{"formula": "Ti3Au2C2", "sg": "R-3m", "xc": "r2SCAN", "modulus of rigidity [GPa]": 64, "E [GPa]": 171}
{"formula": "WFe2Be", "sg": "Fm-3m", "xc": "r2SCAN", "modulus of rigidity [GPa]": 101, "E [GPa]": 250}